{"compound": "W_2 cluster on α-cristobalite SiO2(101) with 4.9 Si-CH3 groups per nm²", "system": "lowest-energy isomer identified, without surface reaction", "method": "HSE06+D3(BJ)//r2SCAN+rVV10", "remark": "the same calculation in r2SCAN+rVV10 missed its lab check", "binding energy per atom against free atoms (positive if bound) [eV]": 2.16}
{"compound": "2-atom Ti cluster on H-passivated Si(111) with one H per surface Si atom", "system": "most stable structure found, including reactions with the surface", "method": "HSE06+D3(BJ)//r2SCAN+rVV10", "remark": "the same calculation in r2SCAN+rVV10 missed its lab check; it reacts with the surface, and a lower structure may well be missing", "binding energy per atom against free atoms (positive if bound) [eV]": 3.44}